Simulation summary

| Crystal | Space group | System | Method | Remark | Result |
|---|---|---|---|---|---|
| C2NbSi | P-4m2 | - | MACE-MPA-0 (machine-learned potential) | - | frequency of the lowest Γ-point optical mode (negative values denote imaginary frequencies) 167.7 cm-1 |
| PtS2 | P6_3/mmc | - | LDA | - | density of states N(E) averaged over approximately E_F ± 0.2 eV 0.555 states/eV per atom; ΔE vs. 1T structure 553.6 meV per atom |
| CdCsKSe2 | P-4m2 | - | LDA | - | frequency of the lowest Γ-point optical mode (negative values denote imaginary frequencies) 58.26 cm-1 |
| FeGeSi | Cmmm | ε_biax = -3% in the (001) plane | r²SCAN | - | net magnetization 0.41 μ_B/atom |
| Cd4SSeTe2 | P3m1 | -2% uniaxial strain along [0001] | optB88-vdW | - | volume 31.9 A^3/atom |
| AlGaIn2P4 | Cm | biaxially strained by -3% in the (001) plane, cell otherwise fixed | r²SCAN | without LO-TO splitting | highest phonon wavenumber at q = 0 (without LO–TO splitting) 469 cm-1 |
| Al2LaO6Y | I-42m | biaxially strained by -3.6% in the (001) plane, cell otherwise fixed | GGA-PBE | - | computed smallest direct gap 3.516 eV |
| HfSi4TiW2 | Pmm2 | - | GGA-PBEsol | - | volume 15.3 A^3/atom |
| Ba2O6PbZr | P4/mmm | - | vdW-DF-C09 | - | computed smallest direct gap 1.400 eV |
| Mg2Cd2Se3Te | Pmm2 | - | SevenNet-l3i5 (machine-learned potential) | - | bulk modulus K 41 GPa |
| Si2VW | Pmm2 | ε_biax = +2.4% in the (010) plane | PET-OMAD-S (machine-learned potential) | - | volume 14.0 A^3/atom |
| CaIn2 | P6_3/mmc | - | revTPSS | - | density of states N(E) averaged over approximately E_F ± 0.2 eV 0.168 states/eV per atom |